DFT results

compound	symmetry	case	theory	result	experiment
NbS2Se2W	P-6m2, No. 187	+3% uniaxial strain along [11-20], other dimensions held	PBE+D3(BJ)	density of states N(E) averaged over approximately E_F ± 0.2 eV 0.458 states/eV per atom; total energy per atom referenced to zero strain 8.890 meV atom⁻¹; uniaxial stress σ (positive in tension) 5.097 GPa	-
CoVO4	Cmmm	+1% biaxial strain in the (100) plane	DFT (PBE)	longest O–X distance (X = first-shell neighbor) 1.930 Å; perpendicular strain ε_⊥ along the (100) normal -0.371 %	-
marcasite-type NiSb2	-	-1.5% biaxial strain in the (010) plane, other dimensions held	DFT (PBE)	calculated VBM–CBM gap 0.00 eV	-
face-centered cubic Cd	-	-	RPBE	density of states N(E) averaged over approximately E_F ± 0.2 eV 0.368 states/eV per atom; VRH shear modulus G 16.95 GPa; E_Hill 46.31 GPa; C11 89.19 GPa; C12 42.11 GPa; C44 13.57 GPa	Cd (P63/mmc): shear modulus 24 GPa (polycrystal, 298 K), Young's modulus 55 GPa (298 K)